First-principles data

Task: estimate the HSEsol result for a (10-10)-cut slab of Cs2LaAgI6 (~7 Å thick).
Answer: theoretical lowest direct band-gap energy E_dir 3.733 eV

Task: estimate the N12-SX result for a (100)-cut slab of RbMgAgTe2 (thickness ~9 Å, S replacing the outermost Te atoms).
Answer: theoretical lowest direct band-gap energy E_dir 1.990 eV

Q: What does HSE06 give for Pb4CdS3Se2 (space group R3m, rhombohedral)?
A: The theoretical lowest direct band-gap energy E_dir is 0.977 eV.

Task: estimate the r2SCAN result for InAl4P2As3 (space group Imm2, orthorhombic).
Answer: theoretical lowest direct band-gap energy E_dir 1.605 eV